Calculated properties

| crystal | symmetry | system | functional | result |
|---|---|---|---|---|
| TiRh2Ge2 | I4/mmm | ε_biax = +3% in the (001) plane, all other strains zero | LDA | DOS within ~0.2 eV of EF 0.736 states/eV per atom |
| BaZn2GaSn | I4mm | - | LDA | DOS within ~0.2 eV of EF 0.341 states/eV per atom |
| Ru2NiAl3 | P4/mmm | fixed Ru2RhAl3 cell | optB88-vdW | DOS within ~0.2 eV of EF 0.563 states/eV per atom |
| Sc2VC2 | C2/c | - | HSE06 | DOS within ~0.2 eV of EF 0.316 states/eV per atom |
| In3Te4 | R-3m | -1.5% [1-100] uniaxial strain | r2SCAN+D3(BJ)-ATM+SOC | DOS within ~0.2 eV of EF 0.201 states/eV per atom |
| Mg2La2Cu2Si3Ge | C2 | on the lattice of Mg2La2Ag2Si3Ge | vdW-DF-cx | DOS within ~0.2 eV of EF 0.470 states/eV per atom |
| Hf2S | P6_3/mmc | +2.4% strain along [11-20], no Poisson relaxation | r2SCAN | DOS within ~0.2 eV of EF 0.403 states/eV per atom; uniaxial stress (+ tensile, − compressive) 4.808 GPa |
| Si4CGe3 | Amm2 | - | AM05 | DOS within ~0.2 eV of EF 0.076 states/eV per atom |